According to binary-encounter-Bethe (BEB) theory on Hartree-Fock orbitals with an ωB97M-V threshold, gaseous SiH(OSiH3) (name: hydrido(siloxo)silicon) (remark: not checked against measurements) has an electron-impact ionization rate coefficient (Maxwellian electrons, kT = 2 eV) of 3.8e-16 m³/s, an electron-impact ionization rate coefficient (Maxwellian electrons, kT = 3 eV) of 2.6e-15 m³/s, an electron-impact ionization rate coefficient (Maxwellian electrons, kT = 5 eV) of 1.5e-14 m³/s and an electron-impact ionization rate coefficient (Maxwellian electrons, kT = 10 eV) of 6.9e-14 m³/s.
According to binary-encounter-Bethe (BEB) theory on Hartree-Fock orbitals with an ωB97M-V threshold, gaseous BH(NMe2) (name: (dimethylamido)hydridoboron) (remark: not checked against measurements) has an electron-impact ionization rate coefficient (Maxwellian electrons, kT = 2 eV) of 4.9e-16 m³/s, an electron-impact ionization rate coefficient (Maxwellian electrons, kT = 3 eV) of 2.8e-15 m³/s, an electron-impact ionization rate coefficient (Maxwellian electrons, kT = 5 eV) of 1.5e-14 m³/s and an electron-impact ionization rate coefficient (Maxwellian electrons, kT = 10 eV) of 7e-14 m³/s.
At the binary-encounter-Bethe (BEB) theory on Hartree-Fock orbitals with an ωB97M-V threshold level, gaseous CuBr2 (name: copper dibromide) (remark: not checked against measurements; Hartree-Fock's electronic state may differ from DFT's) shows an electron-impact ionization rate coefficient (Maxwellian electrons, kT = 2 eV) of 3.9e-16 m³/s, an electron-impact ionization rate coefficient (Maxwellian electrons, kT = 3 eV) of 3.1e-15 m³/s, an electron-impact ionization rate coefficient (Maxwellian electrons, kT = 5 eV) of 1.9e-14 m³/s and an electron-impact ionization rate coefficient (Maxwellian electrons, kT = 10 eV) of 8.9e-14 m³/s.
According to binary-encounter-Bethe (BEB) theory on Hartree-Fock orbitals with an ωB97M-V threshold, gaseous RuCp(CO) (name: carbonyl(cyclopentadienyl)ruthenium) (remark: not checked against measurements; Hartree-Fock's electronic state may differ from DFT's) has an electron-impact ionization rate coefficient (Maxwellian electrons, kT = 2 eV) of 1e-15 m³/s, an electron-impact ionization rate coefficient (Maxwellian electrons, kT = 3 eV) of 5.8e-15 m³/s, an electron-impact ionization rate coefficient (Maxwellian electrons, kT = 5 eV) of 3e-14 m³/s and an electron-impact ionization rate coefficient (Maxwellian electrons, kT = 10 eV) of 1.4e-13 m³/s.
According to binary-encounter-Bethe (BEB) theory on Hartree-Fock orbitals with an ωB97M-V threshold, gaseous GeMe(OMe)2 (name: dimethoxo(methyl)germanium) (remark: not checked against measurements) has an electron-impact ionization rate coefficient (Maxwellian electrons, kT = 2 eV) of 3.8e-16 m³/s, an electron-impact ionization rate coefficient (Maxwellian electrons, kT = 3 eV) of 2.6e-15 m³/s, an electron-impact ionization rate coefficient (Maxwellian electrons, kT = 5 eV) of 1.7e-14 m³/s and an electron-impact ionization rate coefficient (Maxwellian electrons, kT = 10 eV) of 9.1e-14 m³/s.
At the binary-encounter-Bethe (BEB) theory on Hartree-Fock orbitals with an ωB97M-V threshold level, gaseous B(OiPr) (name: isopropoxoboron) (remark: not checked against measurements) shows an electron-impact ionization rate coefficient (Maxwellian electrons, kT = 2 eV) of 2.9e-16 m³/s, an electron-impact ionization rate coefficient (Maxwellian electrons, kT = 3 eV) of 2.1e-15 m³/s, an electron-impact ionization rate coefficient (Maxwellian electrons, kT = 5 eV) of 1.3e-14 m³/s and an electron-impact ionization rate coefficient (Maxwellian electrons, kT = 10 eV) of 6.8e-14 m³/s.
According to binary-encounter-Bethe (BEB) theory on Hartree-Fock orbitals with an ωB97M-V threshold, gaseous AsOF2 (name: difluorooxoarsenic) (remark: not checked against measurements; its ionization threshold is unsure) has an electron-impact ionization rate coefficient (Maxwellian electrons, kT = 2 eV) of 3.1e-17 m³/s, an electron-impact ionization rate coefficient (Maxwellian electrons, kT = 3 eV) of 3.6e-16 m³/s, an electron-impact ionization rate coefficient (Maxwellian electrons, kT = 5 eV) of 3.4e-15 m³/s and an electron-impact ionization rate coefficient (Maxwellian electrons, kT = 10 eV) of 2.5e-14 m³/s.
According to binary-encounter-Bethe (BEB) theory on Hartree-Fock orbitals with an ωB97M-V threshold, gaseous In(OEt)3 (name: triethoxoindium) (remark: not checked against measurements) has an electron-impact ionization rate coefficient (Maxwellian electrons, kT = 2 eV) of 4.6e-16 m³/s, an electron-impact ionization rate coefficient (Maxwellian electrons, kT = 3 eV) of 3.9e-15 m³/s, an electron-impact ionization rate coefficient (Maxwellian electrons, kT = 5 eV) of 2.7e-14 m³/s and an electron-impact ionization rate coefficient (Maxwellian electrons, kT = 10 eV) of 1.5e-13 m³/s.
At the binary-encounter-Bethe (BEB) theory on Hartree-Fock orbitals with an ωB97M-V threshold level, gaseous Se(SH)2 (name: bis(sulfanyl)selenium) (remark: not checked against measurements) shows an electron-impact ionization rate coefficient (Maxwellian electrons, kT = 2 eV) of 5.2e-16 m³/s, an electron-impact ionization rate coefficient (Maxwellian electrons, kT = 3 eV) of 3.8e-15 m³/s, an electron-impact ionization rate coefficient (Maxwellian electrons, kT = 5 eV) of 2.2e-14 m³/s and an electron-impact ionization rate coefficient (Maxwellian electrons, kT = 10 eV) of 1e-13 m³/s.
According to binary-encounter-Bethe (BEB) theory on Hartree-Fock orbitals with an ωB97M-V threshold, gaseous RuCl4 (name: ruthenium tetrachloride) (remark: not checked against measurements; Hartree-Fock's electronic state may differ from DFT's; a ground state's spin is unsure) has an electron-impact ionization rate coefficient (Maxwellian electrons, kT = 2 eV) of 3e-16 m³/s, an electron-impact ionization rate coefficient (Maxwellian electrons, kT = 3 eV) of 2.7e-15 m³/s, an electron-impact ionization rate coefficient (Maxwellian electrons, kT = 5 eV) of 1.9e-14 m³/s and an electron-impact ionization rate coefficient (Maxwellian electrons, kT = 10 eV) of 1.1e-13 m³/s.
According to binary-encounter-Bethe (BEB) theory on Hartree-Fock orbitals with an ωB97M-V threshold, gaseous InH2I (name: dihydridoiodoindium) (remark: not checked against measurements) has an electron-impact ionization rate coefficient (Maxwellian electrons, kT = 2 eV) of 5.5e-16 m³/s, an electron-impact ionization rate coefficient (Maxwellian electrons, kT = 3 eV) of 3.9e-15 m³/s, an electron-impact ionization rate coefficient (Maxwellian electrons, kT = 5 eV) of 2.1e-14 m³/s and an electron-impact ionization rate coefficient (Maxwellian electrons, kT = 10 eV) of 9.1e-14 m³/s.
According to binary-encounter-Bethe (BEB) theory on Hartree-Fock orbitals with an ωB97M-V threshold, gaseous Ir(NH2) (name: amidoiridium) (remark: not checked against measurements; its ionization threshold is unsure; Hartree-Fock's electronic state may differ from DFT's) has an electron-impact ionization rate coefficient (Maxwellian electrons, kT = 2 eV) of 5.4e-16 m³/s, an electron-impact ionization rate coefficient (Maxwellian electrons, kT = 3 eV) of 3.4e-15 m³/s, an electron-impact ionization rate coefficient (Maxwellian electrons, kT = 5 eV) of 1.8e-14 m³/s and an electron-impact ionization rate coefficient (Maxwellian electrons, kT = 10 eV) of 7.6e-14 m³/s.
At the binary-encounter-Bethe (BEB) theory on Hartree-Fock orbitals with an ωB97M-V threshold level, gaseous IrO(OH)2 (name: dihydroxooxoiridium) (remark: not checked against measurements; Hartree-Fock's electronic state may differ from DFT's) shows an electron-impact ionization rate coefficient (Maxwellian electrons, kT = 2 eV) of 1.2e-16 m³/s, an electron-impact ionization rate coefficient (Maxwellian electrons, kT = 3 eV) of 1.2e-15 m³/s, an electron-impact ionization rate coefficient (Maxwellian electrons, kT = 5 eV) of 8.8e-15 m³/s and an electron-impact ionization rate coefficient (Maxwellian electrons, kT = 10 eV) of 5.3e-14 m³/s.
At the binary-encounter-Bethe (BEB) theory on Hartree-Fock orbitals with an ωB97M-V threshold level, gaseous AsH2Cl (name: chloroarsine) (remark: not checked against measurements) shows an electron-impact ionization rate coefficient (Maxwellian electrons, kT = 2 eV) of 2e-16 m³/s, an electron-impact ionization rate coefficient (Maxwellian electrons, kT = 3 eV) of 1.7e-15 m³/s, an electron-impact ionization rate coefficient (Maxwellian electrons, kT = 5 eV) of 1.2e-14 m³/s and an electron-impact ionization rate coefficient (Maxwellian electrons, kT = 10 eV) of 5.9e-14 m³/s.
According to binary-encounter-Bethe (BEB) theory on Hartree-Fock orbitals with an ωB97M-V threshold, gaseous SnCl2(OtBu) (name: (tert-butoxo)dichlorotin) (remark: not checked against measurements) has an electron-impact ionization rate coefficient (Maxwellian electrons, kT = 2 eV) of 3.3e-16 m³/s, an electron-impact ionization rate coefficient (Maxwellian electrons, kT = 3 eV) of 3.1e-15 m³/s, an electron-impact ionization rate coefficient (Maxwellian electrons, kT = 5 eV) of 2.3e-14 m³/s and an electron-impact ionization rate coefficient (Maxwellian electrons, kT = 10 eV) of 1.3e-13 m³/s.
At the binary-encounter-Bethe (BEB) theory on Hartree-Fock orbitals with an ωB97M-V threshold level, gaseous GaF2(OH) (name: difluoro(hydroxo)gallium) (remark: not checked against measurements) shows an electron-impact ionization rate coefficient (Maxwellian electrons, kT = 2 eV) of 2e-17 m³/s, an electron-impact ionization rate coefficient (Maxwellian electrons, kT = 3 eV) of 2.9e-16 m³/s, an electron-impact ionization rate coefficient (Maxwellian electrons, kT = 5 eV) of 3.2e-15 m³/s and an electron-impact ionization rate coefficient (Maxwellian electrons, kT = 10 eV) of 2.5e-14 m³/s.